According to DFT (LDA), cubic BaSrLiReO$_{6}$ (F$\bar{4}$3m, #216) (remark: doubtful: the cell and its end members may not have kept one structure) has a ΔE$_{mix}$ vs. Fm$\bar{3}$m Ba$_{2}$LiReO$_{6}$ and Fm$\bar{3}$m Sr$_{2}$LiReO$_{6}$ of 9.758 meV/atom.